DFT results

MnPtCu2 (No. 139), ↑↑↓ spin order by r2SCAN-L => magnetic moment per atom 0.35 μB per atom